{"formula": "YGaAl2O6", "sg": "R32", "case": "ordering with R32 symmetry, 0% of pairs unlike", "xc": "MACE-MPA-0 (machine-learned potential)", "energy relative to the R32 order with 100% unlike pairs [meV/atom]": -58.43}